DFT results

Calculations on Ba3SrPd4Te4 (C2) with HSE06 yield a mixing enthalpy with respect to I41md BaPdTe and I41md SrPdTe of 4.277 meV per atom.
With LDA, we obtain for BaSrPd2Te2 (#7) (remark: doubtful: it includes the strain energy of another functional's geometry) a mixing enthalpy with respect to I41md BaPdTe and I41md SrPdTe of 6.040 meV per atom.